| Compound | Space group | System | Method | Result |
|---|---|---|---|---|
| GaAl$_{5}$PAs$_{5}$ | P3m1 | -2.4% isotropic strain within the (0001) plane | PBEsol | lowest optical-branch frequency at the BZ center (negative for an imaginary mode) 40.38 cm-1; relative permittivity ε$_{r}$ (electronic contribution, averaged over directions) 9.732; mean long-wavelength refractive index 3.120; linear birefringence (e-ray index minus o-ray index) 0.088 |
| Zn$_{4}$SeTe$_{3}$ | P3m1 | - | HSE06 | calculated VBM–CBM gap 1.6 eV |